DFT results

LaZn3As3 (C2/m), (001) surface | PBEsol | surface energy per unit area: 0.2 J/m^2